According to r2SCAN (Freysoldt), threefold vacancy in HfO2 at Δμ(O) = −2 eV has a relaxation energy E_rel of the first electron of 1.11 eV, a vertical excitation energy of the first trapped electron to the conduction band edge of 2.95 eV and an E_bind of 0.000 eV.